Relaxed structures from a DFT study of Al on Zn's site at the threading edge (a-type) dislocation in ZnO (P63mc)

They can include metastable forms and reference structures, such as a clean host or a free molecule. Learned potentials proposed many of the starting structures, and made any amorphous part.

The defect in the dipole's cell (AlO340Zn339, charge +1), relaxed in r2SCAN:
680
Lattice="27.3351 0 0 1.646 28.0585 -0.0001 0 0 10.4225" pbc="T T T"
Zn 26.091 11.293 -0.001
Zn 24.534 14.111 0.008
Zn 27.59 14.231 0.003
Zn 26.038 17.004 0.035
Zn 4.666 17.559 0.003
Zn 27.264 20.162 0.026
Zn 2.955 20.359 0.005
Zn 6.076 20.482 0
Zn 24.489 22.699 0.019
Zn 20.981 22.944 0.006
Zn 28.019 22.903 0
Zn 4.131 23.115 0.001
Zn 22.811 25.532 0.005
Zn 26.182 25.508 0.009
Zn 2.295 25.667 0
Zn 24.496 19.71 0.148
O 15.187 8.847 1.945
O 6.567 8.876 1.943
O 12.343 9.226 1.929
O 9.402 9.265 1.923
O 16.912 11.684 1.947
O 7.781 11.998 1.937
O 13.963 11.97 1.937
O 10.883 12.119 1.94
O 15.516 14.761 1.946
O 9.308 14.922 1.95
O 12.445 14.915 1.948
O 23.041 17.02 1.944
O 19.481 0.243 1.985
O 22.856 0.159 1.987
O 26.228 0.181 1.985
O 2.325 0.32 1.98
O 16.051 0.438 1.981
O 5.783 0.511 1.978
O 12.619 0.631 1.983
O 9.219 0.657 1.982
O 0.585 2.937 1.974
O 21.182 2.916 1.975
O 24.543 2.885 1.975
O 17.798 3.03 1.975
O 4.011 3.076 1.972
O 14.365 3.238 1.978
O 7.469 3.286 1.978
O 10.917 3.454 1.992
O 22.885 5.639 1.968
O 26.211 5.643 1.968
O 2.224 5.722 1.966
O 19.556 5.711 1.966
O 5.62 5.889 1.964
O 16.189 5.857 1.965
O 12.746 6.142 1.977
O 9.088 6.195 1.978
O 24.544 8.448 1.962
O 21.367 8.499 1.959
O 27.724 8.499 1.961
O 3.526 8.65 1.956
O 18.231 8.635 1.953
O 22.997 11.323 1.96
O 26.089 11.319 1.963
O 1.817 11.466 1.96
O 19.923 11.453 1.952
O 4.832 11.695 1.95
O 24.554 14.17 1.964
O 21.5 14.254 1.953
O 27.559 14.287 1.965
O 3.229 14.518 1.961
O 18.51 14.524 1.951
O 6.221 14.776 1.952
O 26.037 17.207 2.026
O 1.647 17.329 1.967
O 20.099 17.362 1.959
O 4.646 17.574 1.968
O 17.086 17.572 1.955
O 7.732 17.718 1.959
O 14.01 17.714 1.955
O 10.873 17.764 1.957
O 24.586 19.749 2.029
O 27.205 20.014 2.035
O 21.802 20.196 1.958
O 2.931 20.351 1.972
O 18.77 20.372 1.961
O 6.068 20.479 1.966
O 9.262 20.548 1.963
O 15.654 20.487 1.96
O 12.471 20.551 1.961
O 24.499 22.659 2.029
O 27.997 22.837 2
O 20.987 22.928 1.995
O 4.123 23.088 1.985
O 17.566 23.136 1.978
O 7.512 23.228 1.974
O 10.864 23.282 1.971
O 14.207 23.252 1.972
O 22.819 25.502 2.002
O 26.183 25.466 2.005
O 2.284 25.623 1.991
O 19.378 25.71 1.987
O 5.743 25.825 1.981
O 15.95 25.905 1.98
O 9.167 25.963 1.977
O 12.558 25.99 1.978
Zn 22.854 2.047 2.596
Zn 19.463 2.134 2.593
Zn 26.242 2.072 2.595
Zn 2.33 2.209 2.592
Zn 16.035 2.329 2.592
Zn 5.786 2.4 2.591
Zn 12.596 2.528 2.592
Zn 9.228 2.553 2.592
Zn 0.567 4.814 2.591
Zn 21.203 4.792 2.592
Zn 24.548 4.761 2.593
Zn 17.841 4.908 2.588
Zn 3.958 4.952 2.588
Zn 14.416 5.115 2.59
Zn 7.409 5.161 2.591
Zn 10.913 5.36 2.595
Zn 22.939 7.504 2.597
Zn 26.149 7.506 2.598
Zn 2.006 7.578 2.595
Zn 19.755 7.569 2.593
Zn 5.132 7.708 2.589
Zn 16.631 7.686 2.588
Zn 8.145 7.9 2.585
Zn 13.61 7.868 2.586
Zn 24.539 10.298 2.603
Zn 27.671 10.349 2.602
Zn 21.412 10.352 2.597
Zn 3.412 10.501 2.594
Zn 18.332 10.488 2.589
Zn 6.426 10.723 2.581
Zn 15.325 10.699 2.579
Zn 9.365 11.09 2.593
Zn 12.381 11.057 2.594
Zn 22.987 13.163 2.602
Zn 26.095 13.151 2.614
Zn 1.821 13.309 2.6
Zn 19.905 13.297 2.591
Zn 4.828 13.544 2.589
Zn 16.917 13.538 2.582
Zn 7.816 13.835 2.593
Zn 13.928 13.811 2.589
Zn 10.876 13.953 2.597
Zn 24.534 15.983 2.612
Zn 21.442 16.083 2.596
Zn 27.621 16.1 2.616
Zn 3.252 16.362 2.605
Zn 18.499 16.378 2.589
Zn 6.247 16.622 2.599
Zn 15.494 16.609 2.591
Zn 9.32 16.769 2.598
Zn 12.426 16.762 2.596
Zn 22.981 18.82 2.629
Al 25.975 18.885 2.612
Zn 1.573 19.161 2.632
Zn 20.193 19.219 2.595
Zn 4.557 19.43 2.603
Zn 17.168 19.427 2.594
Zn 7.689 19.575 2.597
Zn 10.869 19.622 2.595
Zn 14.043 19.57 2.593
Zn 22.648 21.912 2.591
Zn 26.316 21.899 2.598
Zn 2.466 22.172 2.601
Zn 19.218 22.198 2.584
Zn 5.856 22.337 2.592
Zn 15.857 22.343 2.587
Zn 9.203 22.413 2.591
Zn 12.528 22.415 2.59
Zn 24.488 24.588 2.606
Zn 27.943 24.741 2.601
Zn 21.042 24.808 2.602
Zn 4.067 24.966 2.6
Zn 17.613 25.012 2.595
Zn 7.491 25.104 2.594
Zn 14.232 25.125 2.594
Zn 10.869 25.156 2.594
Zn 22.795 27.407 2.6
Zn 26.191 27.374 2.601
Zn 2.288 27.519 2.598
Zn 19.364 27.602 2.596
Zn 5.746 27.711 2.594
Zn 9.18 27.849 2.593
Zn 15.936 27.793 2.593
Zn 12.558 27.873 2.595
Zn 10.86 8.383 2.766
O 25.992 18.815 4.384
O 8.125 7.899 4.54
O 13.618 7.865 4.544
O 6.431 10.725 4.548
O 15.316 10.695 4.547
O 9.384 11.041 4.54
O 12.358 11.001 4.544
O 19.464 2.149 4.583
O 22.855 2.062 4.584
O 26.242 2.09 4.583
O 2.328 2.231 4.58
O 16.036 2.344 4.583
O 5.784 2.419 4.581
O 12.6 2.529 4.588
O 9.223 2.554 4.587
O 0.564 4.832 4.573
O 21.206 4.806 4.573
O 24.548 4.776 4.574
O 17.844 4.922 4.573
O 3.953 4.971 4.571
O 14.415 5.129 4.579
O 7.412 5.179 4.579
O 10.918 5.321 4.597
O 22.941 7.512 4.565
O 26.146 7.516 4.565
O 2 7.586 4.56
O 19.758 7.572 4.559
O 5.124 7.71 4.551
O 16.636 7.686 4.552
O 10.848 8.059 4.599
O 21.407 10.349 4.561
O 24.539 10.303 4.566
O 27.673 10.352 4.565
O 3.418 10.495 4.559
O 18.327 10.482 4.555
O 22.978 13.157 4.563
O 26.099 13.155 4.573
O 1.836 13.3 4.564
O 19.897 13.292 4.556
O 4.837 13.542 4.559
O 16.905 13.529 4.552
O 7.831 13.816 4.551
O 13.91 13.787 4.55
O 10.874 13.929 4.551
O 24.536 15.965 4.559
O 21.447 16.084 4.556
O 27.617 16.088 4.568
O 3.237 16.366 4.574
O 18.499 16.368 4.558
O 6.248 16.611 4.565
O 15.487 16.595 4.558
O 12.421 16.749 4.559
O 9.32 16.757 4.561
O 23.064 18.822 4.566
O 1.493 19.177 4.594
O 20.225 19.207 4.565
O 4.535 19.417 4.577
O 17.18 19.414 4.568
O 7.681 19.567 4.571
O 10.866 19.616 4.568
O 14.046 19.562 4.567
O 26.322 21.845 4.621
O 22.665 21.902 4.62
O 2.45 22.162 4.604
O 19.224 22.191 4.59
O 5.848 22.335 4.585
O 15.86 22.343 4.579
O 9.199 22.416 4.578
O 12.528 22.418 4.576
O 24.493 24.581 4.617
O 21.049 24.809 4.602
O 27.938 24.756 4.6
O 4.059 24.977 4.592
O 17.619 25.02 4.588
O 7.484 25.116 4.584
O 14.234 25.135 4.582
O 10.867 25.167 4.581
O 22.796 27.415 4.597
O 26.191 27.386 4.597
O 2.287 27.54 4.589
O 19.366 27.614 4.589
O 5.743 27.73 4.585
O 15.939 27.803 4.586
O 9.176 27.861 4.584
O 12.558 27.884 4.585
Zn 9.143 6.244 5.139
Zn 12.706 6.168 5.146
Zn 22.853 0.186 5.208
Zn 26.229 0.212 5.204
Zn 19.476 0.269 5.203
Zn 2.33 0.354 5.2
Zn 5.787 0.539 5.197
Zn 16.046 0.462 5.198
Zn 12.618 0.642 5.197
Zn 9.218 0.669 5.197
Zn 21.179 2.936 5.197
Zn 24.542 2.906 5.198
Zn 0.587 2.96 5.194
Zn 4.016 3.102 5.19
Zn 17.794 3.051 5.192
Zn 7.476 3.312 5.187
Zn 14.359 3.259 5.188
Zn 10.916 3.437 5.191
Zn 22.883 5.646 5.192
Zn 2.232 5.729 5.181
Zn 19.549 5.715 5.184
Zn 26.212 5.65 5.191
Zn 5.643 5.896 5.163
Zn 16.172 5.863 5.168
Zn 24.542 8.44 5.199
Zn 21.363 8.488 5.195
Zn 27.725 8.489 5.197
Zn 3.526 8.634 5.191
Zn 18.23 8.622 5.19
Zn 15.194 8.838 5.184
Zn 6.555 8.869 5.185
Zn 9.409 9.224 5.193
Zn 12.321 9.175 5.199
Zn 22.985 11.3 5.206
Zn 26.092 11.296 5.211
Zn 1.832 11.442 5.203
Zn 19.909 11.437 5.197
Zn 4.841 11.681 5.193
Zn 16.902 11.669 5.187
Zn 13.947 11.944 5.188
Zn 7.797 11.975 5.189
Zn 10.884 12.099 5.197
Zn 24.535 14.119 5.224
Zn 21.476 14.235 5.206
Zn 27.592 14.235 5.224
Zn 3.253 14.503 5.204
Zn 18.486 14.507 5.191
Zn 15.497 14.742 5.193
Zn 6.243 14.758 5.199
Zn 9.317 14.91 5.2
Zn 12.439 14.903 5.198
Zn 23.015 16.985 5.237
Zn 26.042 16.99 5.22
Zn 1.665 17.323 5.239
Zn 20.074 17.349 5.196
Zn 4.666 17.561 5.213
Zn 17.069 17.557 5.201
Zn 7.742 17.711 5.208
Zn 14.003 17.706 5.203
Zn 10.875 17.761 5.204
Zn 21.786 20.181 5.229
Zn 27.272 20.164 5.222
Zn 2.945 20.347 5.236
Zn 18.769 20.364 5.21
Zn 6.071 20.48 5.213
Zn 15.654 20.486 5.205
Zn 9.263 20.552 5.206
Zn 12.472 20.554 5.204
Zn 20.977 22.944 5.228
Zn 28.02 22.905 5.248
Zn 4.128 23.111 5.217
Zn 17.565 23.149 5.208
Zn 7.513 23.245 5.206
Zn 10.865 23.296 5.202
Zn 14.208 23.264 5.203
Zn 22.813 25.529 5.216
Zn 26.18 25.502 5.217
Zn 2.291 25.664 5.212
Zn 19.373 25.733 5.208
Zn 5.747 25.854 5.205
Zn 15.948 25.923 5.202
Zn 9.168 25.983 5.201
Zn 12.558 26.006 5.2
Zn 24.552 19.697 5.345
Zn 24.479 22.698 5.252
O 12.343 9.225 7.141
O 9.402 9.265 7.134
O 7.782 11.998 7.148
O 13.963 11.97 7.148
O 19.478 0.248 7.195
O 22.854 0.168 7.198
O 26.23 0.19 7.196
O 2.327 0.325 7.191
O 16.05 0.438 7.192
O 5.784 0.511 7.189
O 12.619 0.63 7.194
O 9.219 0.656 7.193
O 0.587 2.939 7.185
O 21.18 2.919 7.186
O 24.543 2.888 7.186
O 17.796 3.032 7.185
O 4.012 3.077 7.183
O 14.364 3.238 7.189
O 7.47 3.285 7.189
O 10.917 3.453 7.203
O 22.884 5.64 7.179
O 26.211 5.643 7.179
O 2.225 5.723 7.177
O 19.554 5.711 7.177
O 5.621 5.888 7.175
O 16.189 5.858 7.176
O 12.746 6.142 7.189
O 9.088 6.195 7.19
O 24.543 8.447 7.173
O 21.365 8.496 7.169
O 27.725 8.498 7.172
O 3.528 8.648 7.166
O 18.231 8.636 7.164
O 15.187 8.847 7.156
O 6.568 8.876 7.154
O 22.992 11.315 7.17
O 26.089 11.312 7.174
O 1.822 11.459 7.17
O 19.922 11.455 7.164
O 4.833 11.696 7.162
O 16.911 11.683 7.157
O 10.884 12.119 7.151
O 24.539 14.148 7.178
O 21.499 14.263 7.165
O 27.574 14.264 7.183
O 3.232 14.521 7.172
O 18.506 14.523 7.161
O 6.224 14.775 7.163
O 15.515 14.76 7.158
O 9.309 14.922 7.161
O 12.445 14.915 7.159
O 23.051 17.043 7.181
O 26.024 17.043 7.153
O 1.638 17.34 7.201
O 20.093 17.358 7.165
O 4.647 17.571 7.177
O 17.083 17.57 7.167
O 7.732 17.717 7.171
O 14.009 17.714 7.166
O 10.873 17.764 7.168
O 24.559 19.966 7.177
O 21.783 20.194 7.183
O 27.275 20.154 7.165
O 2.94 20.348 7.195
O 18.772 20.366 7.173
O 6.068 20.477 7.178
O 9.262 20.547 7.174
O 15.654 20.486 7.171
O 12.471 20.551 7.172
O 24.499 22.719 7.25
O 20.998 22.925 7.214
O 27.994 22.875 7.229
O 4.119 23.088 7.198
O 17.571 23.133 7.191
O 7.509 23.227 7.186
O 10.864 23.282 7.183
O 14.208 23.251 7.184
O 22.816 25.518 7.212
O 26.184 25.493 7.212
O 2.285 25.634 7.202
O 19.38 25.71 7.199
O 5.743 25.825 7.192
O 15.952 25.903 7.191
O 9.167 25.962 7.189
O 12.558 25.989 7.189
Zn 19.461 2.138 7.805
Zn 22.853 2.054 7.807
Zn 26.244 2.078 7.806
Zn 2.332 2.212 7.803
Zn 16.034 2.329 7.803
Zn 5.787 2.4 7.802
Zn 12.596 2.528 7.803
Zn 9.228 2.553 7.803
Zn 0.568 4.816 7.803
Zn 21.202 4.795 7.803
Zn 24.548 4.764 7.805
Zn 17.839 4.909 7.8
Zn 3.959 4.953 7.799
Zn 14.416 5.115 7.801
Zn 7.41 5.161 7.802
Zn 10.913 5.36 7.806
Zn 22.938 7.504 7.808
Zn 26.149 7.507 7.809
Zn 2.007 7.578 7.806
Zn 19.753 7.569 7.804
Zn 5.134 7.707 7.8
Zn 16.631 7.687 7.799
Zn 8.145 7.9 7.797
Zn 13.61 7.868 7.797
Zn 21.408 10.348 7.808
Zn 24.537 10.297 7.814
Zn 27.673 10.348 7.813
Zn 3.416 10.497 7.805
Zn 18.332 10.489 7.8
Zn 6.427 10.723 7.792
Zn 15.324 10.699 7.79
Zn 9.366 11.09 7.804
Zn 12.381 11.057 7.806
Zn 26.094 13.148 7.82
Zn 22.974 13.153 7.814
Zn 1.833 13.301 7.814
Zn 19.905 13.302 7.801
Zn 4.83 13.546 7.801
Zn 16.915 13.537 7.793
Zn 7.818 13.835 7.804
Zn 13.927 13.81 7.801
Zn 10.876 13.953 7.808
Zn 24.536 15.965 7.838
Zn 21.448 16.098 7.806
Zn 27.605 16.091 7.834
Zn 3.245 16.368 7.815
Zn 18.498 16.376 7.8
Zn 6.246 16.621 7.81
Zn 15.493 16.609 7.802
Zn 9.32 16.768 7.809
Zn 12.426 16.762 7.807
Zn 25.991 18.844 7.841
Zn 23.075 18.874 7.805
Zn 1.517 19.192 7.835
Zn 20.199 19.208 7.812
Zn 4.555 19.424 7.817
Zn 17.169 19.426 7.804
Zn 7.689 19.574 7.808
Zn 10.869 19.622 7.805
Zn 14.044 19.57 7.804
Zn 26.282 21.825 7.781
Zn 22.687 21.893 7.785
Zn 2.447 22.17 7.8
Zn 19.229 22.191 7.792
Zn 5.851 22.334 7.802
Zn 15.859 22.342 7.798
Zn 9.202 22.413 7.802
Zn 12.529 22.415 7.801
Zn 24.493 24.62 7.824
Zn 21.048 24.805 7.812
Zn 27.937 24.759 7.817
Zn 4.064 24.966 7.809
Zn 17.616 25.01 7.805
Zn 7.489 25.104 7.805
Zn 14.233 25.125 7.805
Zn 10.869 25.156 7.805
Zn 22.793 27.417 7.812
Zn 26.192 27.391 7.813
Zn 2.29 27.526 7.809
Zn 19.364 27.601 7.807
Zn 5.747 27.711 7.805
Zn 9.18 27.848 7.804
Zn 15.936 27.792 7.804
Zn 12.558 27.873 7.806
Zn 10.86 8.382 7.978
O 19.464 2.15 9.795
O 22.854 2.063 9.796
O 26.242 2.092 9.795
O 2.329 2.233 9.791
O 16.036 2.345 9.794
O 5.785 2.42 9.792
O 12.6 2.529 9.799
O 9.223 2.554 9.798
O 0.564 4.832 9.784
O 21.206 4.806 9.785
O 24.548 4.777 9.786
O 17.844 4.922 9.784
O 3.954 4.971 9.783
O 14.415 5.129 9.79
O 7.412 5.18 9.79
O 10.918 5.321 9.808
O 22.94 7.511 9.776
O 26.146 7.516 9.776
O 2 7.585 9.771
O 19.758 7.571 9.771
O 5.125 7.71 9.763
O 16.635 7.686 9.763
O 8.125 7.899 9.751
O 13.618 7.864 9.755
O 10.848 8.059 9.811
O 21.406 10.348 9.773
O 24.538 10.302 9.778
O 27.674 10.35 9.777
O 3.418 10.495 9.771
O 18.326 10.481 9.765
O 6.431 10.725 9.759
O 15.315 10.695 9.758
O 9.384 11.041 9.751
O 12.358 11 9.755
O 22.974 13.154 9.777
O 26.098 13.15 9.782
O 1.838 13.299 9.779
O 19.895 13.291 9.766
O 4.837 13.543 9.77
O 16.903 13.527 9.764
O 7.831 13.815 9.763
O 13.909 13.787 9.761
O 10.874 13.928 9.762
O 24.543 15.967 9.799
O 21.439 16.082 9.766
O 27.603 16.091 9.8
O 3.237 16.367 9.784
O 18.494 16.366 9.771
O 6.248 16.61 9.777
O 15.484 16.594 9.77
O 12.42 16.749 9.77
O 9.32 16.756 9.772
O 23.04 18.836 9.753
O 25.987 18.824 9.78
O 1.491 19.198 9.812
O 20.204 19.201 9.784
O 4.541 19.415 9.793
O 17.171 19.414 9.779
O 7.683 19.567 9.782
O 10.866 19.616 9.779
O 14.043 19.562 9.778
O 22.677 21.894 9.831
O 2.456 22.172 9.811
O 19.225 22.191 9.801
O 5.849 22.337 9.796
O 15.859 22.344 9.79
O 9.199 22.417 9.789
O 12.528 22.418 9.787
O 24.495 24.588 9.84
O 21.05 24.81 9.813
O 27.939 24.766 9.821
O 4.061 24.981 9.802
O 17.619 25.021 9.799
O 7.486 25.117 9.795
O 14.234 25.136 9.793
O 10.868 25.168 9.792
O 22.795 27.417 9.81
O 26.191 27.39 9.811
O 2.289 27.544 9.802
O 19.366 27.615 9.801
O 5.744 27.732 9.796
O 15.939 27.804 9.797
O 9.177 27.862 9.795
O 12.558 27.884 9.796
O 26.325 21.841 9.853
Zn 22.852 0.189 10.42
Zn 26.23 0.214 10.416
Zn 19.475 0.27 10.415
Zn 2.332 0.356 10.411
Zn 5.788 0.54 10.408
Zn 16.046 0.462 10.409
Zn 12.618 0.643 10.408
Zn 9.218 0.67 10.408
Zn 21.178 2.937 10.409
Zn 24.542 2.907 10.41
Zn 0.588 2.961 10.406
Zn 4.016 3.102 10.401
Zn 17.793 3.051 10.403
Zn 7.476 3.313 10.398
Zn 14.359 3.259 10.399
Zn 10.916 3.438 10.402
Zn 22.882 5.646 10.403
Zn 26.212 5.65 10.402
Zn 2.232 5.728 10.393
Zn 19.548 5.715 10.396
Zn 5.643 5.896 10.374
Zn 16.172 5.863 10.379
Zn 9.144 6.244 10.35
Zn 12.706 6.168 10.358
Zn 24.542 8.439 10.411
Zn 21.363 8.487 10.407
Zn 27.725 8.488 10.409
Zn 3.526 8.633 10.404
Zn 18.23 8.622 10.401
Zn 15.194 8.837 10.396
Zn 6.555 8.87 10.397
Zn 9.409 9.224 10.405
Zn 12.321 9.175 10.41
Zn 22.983 11.297 10.419
Zn 1.832 11.44 10.416
Zn 19.908 11.437 10.408
Zn 4.841 11.682 10.404
Zn 16.901 11.668 10.399
Zn 13.946 11.943 10.399
Zn 7.797 11.975 10.401
Zn 10.884 12.099 10.408
Zn 21.473 14.235 10.416
Zn 3.253 14.505 10.415
Zn 18.484 14.505 10.402
Zn 15.496 14.741 10.404
Zn 6.244 14.757 10.411
Zn 9.317 14.91 10.411
Zn 12.438 14.903 10.409
Zn 23.007 16.999 10.416
Zn 1.663 17.337 10.421
Zn 20.068 17.344 10.413
Zn 17.065 17.557 10.411
Zn 7.742 17.711 10.418
Zn 14.001 17.707 10.414
Zn 10.874 17.761 10.415
Zn 21.76 20.187 10.417
Zn 18.755 20.368 10.419
Zn 15.648 20.488 10.417
Zn 9.265 20.553 10.418
Zn 12.47 20.555 10.416
Zn 7.514 23.246 10.416
Zn 17.565 23.15 10.416
Zn 10.865 23.297 10.413
Zn 14.208 23.265 10.413
Zn 19.373 25.733 10.418
Zn 5.75 25.856 10.416
Zn 15.948 25.923 10.413
Zn 9.169 25.984 10.412
Zn 12.558 26.006 10.412
